When Al on La's site next to Hf on La's site in hexagonal La2O3 (P-3m1) (charge +1) is calculated with r2SCAN (remark: such values missed their lab check), the initial-state O 1s BE shift vs. the perfect crystal (avg. of 2 atoms, 4.4 Å from defect center) is -0.30 eV and the initial-state O 1s BE shift vs. pristine bulk (one atom, 5.3 Å from defect center) is -0.24 eV.